{"compound": "initially unpassivated rhodium (100) surface with fluorine adsorbed to an areal density of 7.0 atoms/nm²", "system": "1.15 nm² surface cell", "method": "RPBE//r2SCAN+rVV10", "remark": "r2SCAN+rVV10 missed its lab check on level shifts", "Φ [eV]": 6.16, "modification-induced work function change, ΔΦ [eV]": 1.24}